Calculated properties

Sc2ZrAs2Se2 (Pmmm), Sn substituting for Sc (next to 4 As and 2 Se), under +4.5% of biaxial strain in the (010) plane ({001} on the underlying tetragonal axes), 25% Sn / DFT (PBEsol) / average DOS within approximately ±0.4 eV of the Fermi level: 0.330 states/eV per atom
Cu3SSe2 (Cmcm), point defect P_{Se}, 1 of 12 replaced / PBE+D3(BJ) / average DOS within approximately ±0.4 eV of the Fermi level: 0.375 states/eV per atom
ZnBi (Pbca), Pb substituting for Bi, 12.5% Pb / DFT-LDA / average DOS within approximately ±0.4 eV of the Fermi level: 0.286 states/eV per atom
Sn2PbSi5 (Cm), In substituting for Pb, 1 in 4 / DFT (PBE) / average DOS within approximately ±0.4 eV of the Fermi level: 0.151 states/eV per atom
CoNi3Si8 (Pmmm), neutral Co-on-Si antisite (next to 2 Co, 2 Ni and 6 Si), 24-atom cell / DFT-LDA / average DOS within approximately ±0.4 eV of the Fermi level: 0.399 states/eV per atom / near-EF spin polarization: -14.90 % / net spin magnetization integrated over the cell: 1.222 μB / largest atomic spin magnetic moment: 0.911 μB
WTiSe4 (P-6m2) / DFT-LDA (remark: doubtful: the average over energy may be far from the value at the Fermi level itself, and can even change the other way) / average DOS within approximately ±0.4 eV of the Fermi level: 0.296 states/eV per atom
LaAu (Cmcm), Li substituting for Au, under -0.5% of biaxial strain in the (001) plane, 1 in 12 / DFT (PBEsol) / average DOS within approximately ±0.4 eV of the Fermi level: 0.889 states/eV per atom
Nb3TaS8, ultrathin sheet / DFT (PBEsol) / average DOS within approximately ±0.4 eV of the Fermi level: 0.645 states/eV per atom / largest normal-mode wavenumber at the simulation cell's Brillouin-zone center: 384.3 cm⁻¹
PbHgTi4C2 (P-6m2), point defect v_{C}[0], simulation box of 32 atoms / DFT (r2SCAN) / average DOS within approximately ±0.4 eV of the Fermi level: 0.516 states/eV per atom
B2 HgLi, point defect Pb_{Hg}, 1 of 16 replaced / DFT (PBEsol) / average DOS within approximately ±0.4 eV of the Fermi level: 0.304 states/eV per atom
AlIn4N2Sb3 (Cm), point defect Te_{Sb} (next to 4 In), 1 of 9 replaced / DFT (r2SCAN) / average DOS within approximately ±0.4 eV of the Fermi level: 0.212 states/eV per atom
Si2CGe (Cm), point defect Si_{C}[0], 32-atom supercell, +2% in-plane biaxial strain, (10-10)-oriented in the ordered crystal's frame / DFT-LDA / average DOS within approximately ±0.4 eV of the Fermi level: 0.191 states/eV per atom
A15 Ta3Sb / AM05 / average DOS within approximately ±0.4 eV of the Fermi level: 0.453 states/eV per atom
briartite (FeCu2GeS4), point defect v_{Cu}[0], simulation box of 32 atoms / DFT (r2SCAN) (remark: not the ground state) / average DOS within approximately ±0.4 eV of the Fermi level: 0.195 states/eV per atom / near-EF spin polarization: -14.29 % / net spin magnetization integrated over the cell: 16.1 μB / largest atomic spin magnetic moment: 3.262 μB
Mo2W2NbC5 (P3m1), point defect W_{Nb}[0], simulation box of 40 atoms / DFT (r2SCAN) / average DOS within approximately ±0.4 eV of the Fermi level: 0.284 states/eV per atom
ScPtIn (P31m), neutral In vacancy, 27-atom cell / DFT (PBE) / average DOS within approximately ±0.4 eV of the Fermi level: 0.595 states/eV per atom
rock-salt scandium antimonide (Fm-3m) / DFT (PBE) / average DOS within approximately ±0.4 eV of the Fermi level: 0.204 states/eV per atom
CdCr6Ge (Pm-3) / DFT-LDA / average DOS within approximately ±0.4 eV of the Fermi level: 0.748 states/eV per atom
MgCuSn (F-43m), neutral Mg vacancy, 24-atom cell / revTPSS / average DOS within approximately ±0.4 eV of the Fermi level: 0.381 states/eV per atom
CuZr2Se4 (Fd-3m) / DFT (PBE) / average DOS within approximately ±0.4 eV of the Fermi level: 0.379 states/eV per atom
ScS (Immm) / AM05 / average DOS within approximately ±0.4 eV of the Fermi level: 0.506 states/eV per atom
A15 Nb3Ga (Pm-3n) / DFT (r2SCAN) / average DOS within approximately ±0.4 eV of the Fermi level: 1.209 states/eV per atom
Cu3Co3Fe2 (P4mm) / DFT-LDA / average DOS within approximately ±0.4 eV of the Fermi level: 0.988 states/eV per atom / near-EF spin polarization: -36.22 % / largest atomic spin magnetic moment: 2.524 μB
BiY2O2 (I4/mmm), point defect C_{i}[0], 25-atom supercell, -0.75% in-plane biaxial strain, (001)-oriented in the ordered crystal's frame / r2SCAN+SOC / average DOS within approximately ±0.4 eV of the Fermi level: 0.212 states/eV per atom